{"formula": "ordered Ta0.5Nb0.5N", "sg": "#25", "case": "2/2 superlattice", "xc": "SCAN+rVV10", "electronic density of states near the Fermi level (within about 0.4 eV) [states/eV per atom]": 0.122}
{"formula": "Zn2Pt3", "sg": "#166", "xc": "r2SCAN", "electronic density of states near the Fermi level (within about 0.4 eV) [states/eV per atom]": 0.719}
{"formula": "ScCu2Ag2Sn", "sg": "#115", "case": "2/2 superlattice", "xc": "PBEsol", "electronic density of states near the Fermi level (within about 0.4 eV) [states/eV per atom]": 0.494}
{"formula": "Ti6AlSn", "sg": "#164", "case": "2/2 superlattice", "xc": "BEEF-vdW", "electronic density of states near the Fermi level (within about 0.4 eV) [states/eV per atom]": 1.137}
{"formula": "D019 WIr3", "xc": "HSE06", "electronic density of states near the Fermi level (within about 0.4 eV) [states/eV per atom]": 0.446}
{"formula": "MnFeNi4GaSi", "sg": "#99", "case": "2/2 superlattice", "xc": "HSE06", "electronic density of states near the Fermi level (within about 0.4 eV) [states/eV per atom]": 0.184, "spin polarization near the Fermi level [%]": 28.53, "maximum spin magnetic moment on a single atom [μ_B]": 3.897}
{"formula": "ordered NdIn0.5Al0.5", "sg": "#123", "xc": "LDA", "electronic density of states near the Fermi level (within about 0.4 eV) [states/eV per atom]": 4.366, "spin polarization near the Fermi level [%]": 82.71, "maximum spin magnetic moment on a single atom [μ_B]": 3.333}
{"formula": "HfNbCr4", "sg": "#216", "xc": "HSE06", "electronic density of states near the Fermi level (within about 0.4 eV) [states/eV per atom]": 0.414}
{"formula": "Pt3PdCoNiSi3Ge3", "sg": "Pm", "case": "1 + 1 superlattice", "xc": "OFR2", "electronic density of states near the Fermi level (within about 0.4 eV) [states/eV per atom]": 0.187}
{"formula": "Co4NiPt", "sg": "#11", "case": "4/4 superlattice", "xc": "SOGGA", "electronic density of states near the Fermi level (within about 0.4 eV) [states/eV per atom]": 1.114, "spin polarization near the Fermi level [%]": -57.97, "maximum spin magnetic moment on a single atom [μ_B]": 1.725}
{"formula": "MnRh", "sg": "#221", "lab value": "MnRh (tetragonal CuAu (L1_0) type, P4/mmm): ordered moment 2.3 μB (for Mn, 77 K, neutron diffraction)", "xc": "HSE06", "electronic density of states near the Fermi level (within about 0.4 eV) [states/eV per atom]": 0.675, "spin polarization near the Fermi level [%]": 47.84, "maximum spin magnetic moment on a single atom [μ_B]": 4.096}
{"formula": "MoPt3", "sg": "Pm-3m", "xc": "PBEsol+SOC", "electronic density of states near the Fermi level (within about 0.4 eV) [states/eV per atom]": 1.157, "maximum spin magnetic moment on a single atom [μ_B]": 1.107, "largest magnitude of the atomic orbital moment μL [μ_B]": 0.031}
{"formula": "Hf2CuPd", "sg": "#99", "case": "1/1 superlattice", "xc": "MN12-SX", "electronic density of states near the Fermi level (within about 0.4 eV) [states/eV per atom]": 0.402}
{"formula": "V2Fe", "sg": "#139", "xc": "v2-sregTM", "electronic density of states near the Fermi level (within about 0.4 eV) [states/eV per atom]": 0.933, "spin polarization near the Fermi level [%]": 29.26, "maximum spin magnetic moment on a single atom [μ_B]": 0.785}
{"formula": "MoV4", "sg": "#87", "xc": "WC", "electronic density of states near the Fermi level (within about 0.4 eV) [states/eV per atom]": 1.345}
{"formula": "HgGeSb2", "sg": "#122", "xc": "OFR2", "electronic density of states near the Fermi level (within about 0.4 eV) [states/eV per atom]": 0.115}
{"formula": "W2Pt2AlCu", "sg": "#11", "case": "2/2 superlattice", "xc": "MN15-L", "electronic density of states near the Fermi level (within about 0.4 eV) [states/eV per atom]": 0.505}
{"formula": "PtAuAg2", "sg": "#166", "case": "1/1 superlattice", "xc": "vdW-DF3-opt1", "electronic density of states near the Fermi level (within about 0.4 eV) [states/eV per atom]": 0.336}
{"formula": "ScSe2", "sg": "#129", "xc": "MS0", "electronic density of states near the Fermi level (within about 0.4 eV) [states/eV per atom]": 0.166}
{"formula": "ordered LaPd2SbAs0.5P0.5", "sg": "#115", "case": "1/1 superlattice", "xc": "r2SCAN+SOC", "electronic density of states near the Fermi level (within about 0.4 eV) [states/eV per atom]": 0.361}
{"formula": "MoCo2Al3", "sg": "#123", "xc": "MGGAC", "electronic density of states near the Fermi level (within about 0.4 eV) [states/eV per atom]": 0.568}
{"formula": "TiNb", "sg": "P-3m1", "case": "4 + 4 superlattice", "xc": "MS-B86bl", "electronic density of states near the Fermi level (within about 0.4 eV) [states/eV per atom]": 1.340}
{"formula": "AgAuC2O6", "sg": "#148", "case": "1/1 superlattice", "xc": "AM05", "remark": "doubtful: the average over energy may be far from the value at the Fermi level itself, and can even change the other way", "electronic density of states near the Fermi level (within about 0.4 eV) [states/eV per atom]": 0.485}
{"formula": "Ba2Mg4CoPt", "sg": "#12", "case": "2/2 superlattice", "xc": "r2SCAN", "electronic density of states near the Fermi level (within about 0.4 eV) [states/eV per atom]": 0.548, "spin polarization near the Fermi level [%]": -4.53, "maximum spin magnetic moment on a single atom [μ_B]": 1.647}